Calculated properties

| crystal | symmetry | case | theory | remark | result |
|---|---|---|---|---|---|
| c-silicon | - | defect pair of a Cl interstitial defect and a Si vacancy, net spin 0 μB at charge +1 and 1 μB at charge 0 | DFT-r2SCAN | may be a broken-symmetry spin state; other motions may carry the capture; such barriers missed their lab check, and real ones can be far lower | ΔE_b for e⁻ capture (Marcus), initial charge state +1 0.11 eV |
| alpha-quartz silica | P3221, trigonal | substitutional Te on the O site, net spin 2 μB at charge +2 and 1 μB at charge +1, in a metastable form at charge +1 | DFT-r2SCAN | the carrier changes its orbital on the way; one vibration describes it poorly; from an extrapolated curve; such barriers missed their lab check, and real ones can be far lower | ΔE_b for e⁻ capture (Marcus), initial charge state +2 1.90 eV; Marcus barrier for valence-band hole capture by the +1 charge state 0.08 eV |
| m-hafnium oxide | - | substitutional Br on the O site, on the O site with 3 Hf neighbours at a mean 2.08 Å, net spin 0 μB at charge +3 and 1 μB at charge +2 | HISS | it has rearranged away from the named sites; a lower electronic state was found; one charge is never the lowest (negative U); such barriers missed their lab check, and real ones can be far lower | ΔE_b for e⁻ capture (Marcus), initial charge state +3 0.36 eV |
| A-type lanthanum oxide | - | H interstitial defect, net spin 1 μB at charge 0 and 0 μB at charge -1, in a metastable form at charge 0 | DFT-HSE06 | one charge is never the lowest (negative U); the host also self-traps holes; such barriers missed their lab check, and real ones can be far lower | Marcus barrier for valence-band hole capture by the -1 charge state 0.05 eV |
| monoclinic gallium oxide | - | substitutional Te on the O site, on the O site with 3 Ga neighbours at a mean 1.91 Å, net spin 0 μB at charge +2 and 1 μB at charge +1 | DFT-HSE06 | a lower electronic state was found; one charge is never the lowest (negative U); one vibration describes it poorly; such barriers missed their lab check, and real ones can be far lower | ΔE_b for e⁻ capture (Marcus), initial charge state +2 0.00 eV |
| β-silicon nitride | - | substitutional Ga on the Si site, net spin 1 μB at charge 0 and 0 μB at charge -1 | HISS | such barriers missed their lab check, and real ones can be far lower | Marcus barrier for valence-band hole capture by the -1 charge state 0.00 eV |
| alpha-Al2O3 | R-3c | P on O's site, net spin 1 μB at charge +4 and 0 μB at charge +3 | HISS | it has rearranged away from the named sites; an unsure charge correction; such barriers missed their lab check, and real ones can be far lower | ΔE_b for e⁻ capture (Marcus), initial charge state +4 2.11 eV; classical hole capture barrier at charge +3 from the configuration coordinate diagram 0.76 eV; Marcus barrier for valence-band hole capture by the +3 charge state 0.44 eV |
| 4H-SiC | P63mc | interstitial B, net spin 1 μB at charge +2 and 0 μB at charge +1 | DFT-HSE06 | other motions may carry the capture; such barriers missed their lab check, and real ones can be far lower | ΔE_b for e⁻ capture (Marcus), initial charge state +2 0.61 eV |
| diamond-cubic germanium | - | Sb–vacancy pair, net spin 2 μB at charge -1 and 1 μB at charge -2 | DFT-HSE06 | the spin is unsure; depends on the cell's size; such barriers missed their lab check, and real ones can be far lower | Marcus barrier for valence-band hole capture by the -2 charge state 0.37 eV |
| bixbyite indium oxide | Ia-3, cubic | defect pair of a H interstitial defect and a vacancy on the O sublattice, net spin 1 μB at charge +2 and 0 μB at charge +1, in a metastable form at charge +2 | DD-r2SCAN | one charge is never the lowest (negative U); the pair isn't bound at some charges; one vibration describes it poorly; the host also self-traps holes; from an extrapolated curve; such barriers missed their lab check, and real ones can be far lower | Marcus barrier for valence-band hole capture by the +1 charge state 0.00 eV |
| zinc-blende SiGe | F-43m | N on Si's site, an ordered alloy, net spin 0 μB at charge +1 and 1 μB at charge 0 | HISS | such barriers missed their lab check, and real ones can be far lower | ΔE_b for e⁻ capture (Marcus), initial charge state +1 1.62 eV |
| wurtzite gallium nitride | - | substitutional Si on the N site, net spin 0 μB at charge +5 and 1 μB at charge +4 | HISS | it has rearranged away from the named sites; one charge is never the lowest (negative U); the same atoms are lower as another defect; an unsure charge correction; the carrier changes its orbital on the way; such barriers missed their lab check, and real ones can be far lower | ΔE_b for e⁻ capture (Marcus), initial charge state +5 0.94 eV; classical hole capture barrier at charge +4 from the configuration coordinate diagram 0.08 eV; Marcus barrier for valence-band hole capture by the +4 charge state 0.00 eV |
| m-zirconia | - | substitutional S on the O site, on the O site with 3 Zr neighbours at a mean 2.09 Å, net spin 0 μB at charge +6 and 1 μB at charge +5, in a metastable form at charge +6 | DFT-HSE06 | it has rearranged away from the named sites; one charge is never the lowest (negative U); an unsure charge correction; other motions may carry the capture; the carrier moves to other atoms on the way, and a lower barrier may exist; one vibration describes it poorly; such barriers missed their lab check, and real ones can be far lower | ΔE_b for e⁻ capture (Marcus), initial charge state +6 0.02 eV |
| wurtzite aluminum nitride | P63mc, hexagonal | defect pair of a vacancy on the Al sublattice and substitutional Be on the Al site, net spin 1 μB at charge -1 and 0 μB at charge -2 | DFT-HSE06 | the spin is unsure; may be a broken-symmetry spin state; the pair isn't bound at some charges; such barriers missed their lab check, and real ones can be far lower | Marcus barrier for valence-band hole capture by the -2 charge state 1.05 eV |
| HZO | Pc, monoclinic | substitutional W on the Hf site, net spin 0 μB at charge +2 and 1 μB at charge +1 | HISS | such barriers missed their lab check, and real ones can be far lower | ΔE_b for e⁻ capture (Marcus), initial charge state +2 0.97 eV |
| IGZO | P2/m, monoclinic | defect pair of a vacancy on the O sublattice and substitutional Al on the Ga site, with its cations ordered, on the O site with 1 Ga + 3 In neighbours at a mean 2.15 Å, net spin 1 μB at charge +1 and 0 μB at charge 0, in a metastable form at charge 0 | DFT-r2SCAN | one charge is never the lowest (negative U); the pair isn't bound at some charges; one charge would lose its carrier to a band; from an extrapolated curve; such barriers missed their lab check, and real ones can be far lower | ΔE_b for e⁻ capture (Marcus), initial charge state +1 0.22 eV; Marcus barrier for valence-band hole capture by the 0 charge state 0.52 eV |
| zincblende indium phosphide | - | substitutional Li on the In site, net spin 0 μB at charge 0 and 1 μB at charge -1 | HISS | one vibration describes it poorly; from an extrapolated curve; such barriers missed their lab check, and real ones can be far lower | ΔE_b for e⁻ capture (Marcus), initial charge state 0 0.00 eV; classical hole capture barrier at charge -1 from the configuration coordinate diagram 0.73 eV; Marcus barrier for valence-band hole capture by the -1 charge state 0.34 eV |